crystal; case; functional; r_W–Br (bond cleaved in the reaction) [Å]; W–Br Mayer BO (bond cleaved in the reaction); r_Al–C (bond cleaved in the reaction) [Å]; Al–C Mayer BO (bond cleaved in the reaction); r_W–C (bond formed during the reaction) [Å]; MBO of the W–C bond that forms in the reaction
exit-channel complex of the gas-phase WBr5 + Al(CH3)3 → W(CH3)Br4 + Al(CH3)2Br ligand exchange; doublet state; ωB97X-D3(BJ); 2.68; 0.58; 3.68; 0.00; 2.13; 1.13